SiOCN glass (H atomic fraction 11%, model stoichiometry Si40O40N18C10H14), reaction Si-O + HBr → Si-Br + H-O of one molecule with one Si-O bond, at one 1.63 Å bond picked for a low transition state, with the attacked Si bonded to 4 O, and the leaving O to 2 Si at an angle of 156° to the bond, in the product
functional: r2SCAN+rVV10
remark: the glass is a bond-switching model
r(Si_attacked–O_leaving): 2.39 Å
Si–Br_mol distance at the attacked Si: 2.26 Å
Br–H distance (Br from the molecule, H the transferred atom): 3.56 Å
O(leaving)–H(transferred) distance: 0.98 Å